First-principles data

Au2ZnGeS3Te [Cm] by DFT-PBEsol (remark: without LO-TO splitting) → highest-frequency Γ mode without LO–TO splitting 345 1/cm
ordered Cd₀.₇₅Hg₀.₂₅Se [P4̄3m] by DFT-PBEsol (remark: without LO-TO splitting) → highest-frequency Γ mode without LO–TO splitting 182 1/cm
Ga₂S₂Te [Cc], uniaxial [100] strain of +3%, laterally clamped by DFT-PBEsol (remark: without LO-TO splitting) → highest-frequency Γ mode without LO–TO splitting 374 1/cm
IrRhPt10 [I4/mmm], at 1.5 GPa by SevenNet-0 (machine-learned potential) (remark: without LO-TO splitting) → highest-frequency Γ mode without LO–TO splitting 166 1/cm